DFT results

Ca₄MgAg₃ (P4/mmm, No. 123), neutral antisite magnesium on the calcium sublattice, 32-atom cell; r2SCAN meta-GGA; mean outward displacement of first-shell atoms from the defect site: -0.116 Å; maximum atomic displacement in the host lattice: 0.453 Å